First-principles data

Crystal  Space group  Theory  Band gap by QSGW with the vertex [eV]  Least direct gap by QSGW with the vertex [eV]
F4Sn  I4/mmm, no. 139  QSGW with the vertex  8.70  8.88